First-principles data

Os on Ga's site in InGaZnO4 (P2/m) (Ga and Zn ordered in rows, charge +2, spin 1/2, about Cs symmetry, nucleus: Os with 5 O at 1.82 to 2.06 Å, part of the defect and with the most spin) was studied in PBEsol on HSE06 geometries, where its local spin population from Voronoi analysis equals 0.628 electrons.

Within DD-PBE0 on HSE06 geometries, Pt on Si's site next to interstitial H in diamond cubic Si (Fd-3m) (charge 0, spin 1/2, about Cs symmetry, nucleus: Si with 4 Si at 2.35 to 2.36 Å, 5.94 Å from the atom with the most spin, mean of 2 alike) is found to have a local spin population from Voronoi analysis of 0.032 electrons.

A vacancy of Ga next to a vacancy of P in zinc-blende GaP (F-43m) (charge +2, spin 1, about Cs symmetry, nucleus: P with 4 Ga at 2.36 to 2.38 Å, 6.61 Å from the atom with the most spin, mean of 2 alike) was studied in PBEsol on HSE06 geometries, where its local spin population from Voronoi analysis equals 0.042 electrons.

Within HSE, Cu on Zn's site next to a vacancy of Zn in wurtzite ZnO (P63mc) (charge -2, spin 1/2, about Cs symmetry, nucleus: Cu with 4 O at 1.82 to 2.08 Å, part of the defect and with the most spin) is found to have a local spin population from Voronoi analysis of 0.762 electrons, a s-projected spin magnetization within the atom's PAW sphere of 0.018 electrons, a p-orbital spin population in the atom's PAW sphere of 0.005 electrons and a d-orbital spin population in the atom's PAW sphere of 0.729 electrons.

A N-on-O substitution (NO) in cubic O$_{3}$Y$_{2}$ (charge 0, spin 1/2, about C1 symmetry, nucleus: Y with 5 O at 2.26 to 2.32 Å and 1 N at 2.29 Å, 2.29 Å from the atom with the most spin) was studied in r2SCAN on HSE06 geometries, where its local spin population from Voronoi analysis equals -0.008 electrons.

An Y-on-Si substitution (YSi) in β-N$_{4}$Si$_{3}$ (charge -2, spin 1/2, about Cs symmetry, nucleus: Si with 4 N at 1.70 to 1.74 Å, 5.29 Å from the atom with the most spin, mean of 2 alike) was studied in PBEsol on HSE06 geometries (remark: this charge is never the stable one), where its local spin population from Voronoi analysis equals 0.007 electrons.

Within PBEsol on HSE06 geometries, a C–As defect pair ($\mathrm{C_{i}}$–$\mathrm{As_{Si}}$) in 4H-CSi (P6$_{3}$mc) (4H polytype, charge 0, spin 1/2, on the hexagonal site of Si, about Cs symmetry, nucleus: Si with 5 C at 1.85 to 2.16 Å, 2.16 Å from the atom with the most spin, mean of 2 alike) is found to have a local spin population from Voronoi analysis of 0.037 electrons.

Sn on Si's site next to a vacancy of O in alpha-quartz SiO2 (P3221) (charge +1, spin 1/2, about C1 symmetry, nucleus: Sn with 3 O at 1.93 to 1.95 Å, part of the defect and with the most spin) was studied in PBEsol on HSE06 geometries (remark: this charge is never the stable one), where its local spin population from Voronoi analysis equals 0.572 electrons.

A vacancy–F defect pair (VSi–FO) in N$_{2}$OSi$_{2}$ (Cmc2$_{1}$) (charge -2, spin 1/2, about C1 symmetry, nucleus: Si with 1 O at 1.63 Å and 3 N at 1.68 to 1.76 Å, 1.68 Å from the atom with the most spin, mean of 2 alike) was studied in DD-PBE0 on HSE06 geometries, where its local spin population from Voronoi analysis equals 0.007 electrons.

Within PBEsol on HSE06 geometries, a vacancy of O next to a vacancy of O in HfO2 (Pca21) (charge +1, spin 1/2, on the O site with 3 Hf at a mean 2.10 Å and the O site with 4 Hf at a mean 2.18 Å, about C1 symmetry, nucleus: Hf with 5 O at 2.03 to 2.22 Å, 3.85 Å from the atom with the most spin) (remark: the electron may be partly the host's own) is found to have a local spin population from Voronoi analysis of 0.160 electrons.

Within r2SCAN on HSE06 geometries, an oxygen divacancy (VO–VO) in hexagonal La$_{2}$O$_{3}$ (P-3m1) (charge +1, spin 1/2, on the O site with 6 La at a mean 2.73 Å and the O site with 4 La at a mean 2.39 Å, about Cs symmetry, nucleus: La with 5 O at 2.32 to 2.77 Å, 4.09 Å from the atom with the most spin, mean of 2 alike) is found to have a local spin population from Voronoi analysis of 0.072 electrons.

An interstitial Cu atom ($\mathrm{Cu_{i}}$) in zinc-blende Si$_{0.5}$Ge$_{0.5}$ (F-43m) (an ordered alloy, charge 0, spin 1/2, about Td symmetry, nucleus: Ge with 4 Si at 2.40 Å, 4.81 Å from the atom with the most spin, mean of 4 alike) was studied in PBEsol on HSE06 geometries (remark: probably depends on the cell's size), where its local spin population from Voronoi analysis equals 0.002 electrons.